DFT results

With r²SCAN+rVV10, we obtain for CuGeS3 [P21/m] a DOS within ~0.2 eV of E$_{F}$ of 0.274 states/eV per atom. Calculations on InRuGa [Cmcm] with optB88-vdW yield a DOS within ~0.2 eV of E$_{F}$ of 0.401 states/eV per atom. With hybrid DFT (HSE06), we obtain for Sn3PtSSe7 [Cm] a calculated energy band gap of 1.2 eV. Calculations on F$_{6}$MgV [Fm$\bar{3}$m, cubic] with DFT (r2SCAN) yield a magnetic moment per atom of 0.1 μB per atom. With DFT (PBEsol), we obtain for Mg$_{6}$SSe$_{6}$Sn [R3m, rhombohedral] a bulk modulus B of 65 GPa. Calculations on La2Ir3CuGa4 [P-4m2] (+1% biaxial strain in the (110) plane) with DFT (PBEsol) yield a DOS within ~0.2 eV of E$_{F}$ of 0.707 states/eV per atom, an E$_{strain}$ of 0.923 meV per atom and a half-trace of the in-plane stress tensor (compression negative) of 0.820 GPa. With DFT (PBEsol), we obtain for MnFeHfSn2 [I-4m2] a magnetic moment per atom of 1.0 μB per atom. With HSE06+D3, we obtain for C$_{22}$H$_{14}$ [P$\bar{1}$, triclinic] (at p = 2 GPa) a change in cell volume of -10.82 %.